Simulation summary

| crystal | theory | per-defect segregation energy [eV] | excess volume [angstrom] |
|---|---|---|---|
| Σ5(210) boundary in copper modeled in a 3-fold cell with an interstitial sulfur impurity at site 1 | PET-MAD (a learned potential) | -0.686 | 0.616 |